Computed values

r2SCAN gives ordered inverse spinel Mg2SnO4 (P4_122, No. 91) a Sn-site Vzz of -4.43 ×10²¹ V/m² and an electric field gradient asymmetry η at the tin nucleus of 0.96.